Q: What does PBEsol give for Si: silicon with 3 N and 1 Si added, in charge state +1, structure c74f3f?
A: The energy relative to the initial configuration is -0.17 eV.

Task: estimate the PBEsol result for Ru: the Ru(0001) surface with 1 F and 2 Ru added, structure 1f4048.
Answer: energy relative to the initial configuration -0.54 eV

Q: What does DFT (r2SCAN) give for GaN: GaN with 2 N and 2 H added, in charge state +2, structure 2cc957?
A: The energy relative to the initial configuration is -0.74 eV.

Task: estimate the PBEsol result for SiO2: α-quartz with 2 O and 2 H added, structure f2a9c1.
Answer: energy relative to the initial configuration 0.26 eV

Q: What does DFT (r2SCAN) give for SiC: 4H-SiC with 1 O added, and 2 C and 1 Si removed, in charge state +2, structure ad2e36?
A: The energy relative to the initial configuration is -3.58 eV.

Task: estimate the PBEsol result for BN: monolayer hexagonal BN with 3 C added and 2 N removed, structure 4d976c.
Answer: energy relative to the initial configuration -0.04 eV

Task: estimate the PBEsol result for Al2O3: α-Al2O3 with 1 Cl and 1 N added, and 3 O removed, structure 4f1c10.
Answer: energy relative to the initial configuration -0.07 eV

Task: estimate the PBEsol result for HfO2: monoclinic HfO2 with 1 Al and 1 N added, and 1 Hf and 2 O removed, in charge state −2, structure 8bb4bd.
Answer: energy relative to the initial configuration -0.30 eV

Task: estimate the PBEsol result for TiN: the TiN(001) surface with 1 Hf, 1 N and 2 H added, structure 2adc39.
Answer: energy relative to the initial configuration -4.95 eV